[DFT (PBE)] α-alane (AlH₃), [0001] axis strained by +2%, remaining dimensions unchanged: min. optical phonon freq. at Γ (imag. as negative) = 306.3 1/cm
[CHGNet 0.3.0 (machine-learned potential)] Al3 C3 Sc1 (P6₃/mmc), ε_[0001] = -1%, uniaxial: min. optical phonon freq. at Γ (imag. as negative) = 48.68 1/cm
[DFT (PBE)] C3 Pb1 (P4̄m2): min. optical phonon freq. at Γ (imag. as negative) = -26.66 1/cm
[PET-OMat-S (machine-learned potential)] HgGaAl4Se8 (F-43m): min. optical phonon freq. at Γ (imag. as negative) = 52.20 1/cm
[SevenNet-0+D3(BJ) (machine-learned potential)] TlNaF2 (R-3m), on the lattice of KNaF2: min. optical phonon freq. at Γ (imag. as negative) = 75.70 1/cm
[DFT (PBEsol)] alpha-cristobalite silica (P4₁2₁2), ε_[100] = +2.4%, uniaxial (remark: doubtful): min. optical phonon freq. at Γ (imag. as negative) = 26.48 1/cm
[AM05] antifluorite Li2S (Fm-3m), -1% biaxial strain in the (001) plane: min. optical phonon freq. at Γ (imag. as negative) = 332.7 1/cm, mean high-frequency relative permittivity = 3.884, static refractive index n(0) averaged over directions = 1.971, linear birefringence (e-ray index minus o-ray index) = 0.003
[PET-MAD-S 1.6 (machine-learned potential)] Al1 B1 N2 (R3m): min. optical phonon freq. at Γ (imag. as negative) = 319.4 1/cm